Computed values

TlTaS3(010) slab in Pnma, orthorhombic, 7.1 Å slab
functional: PBEsol
ionization potential: 5.9 eV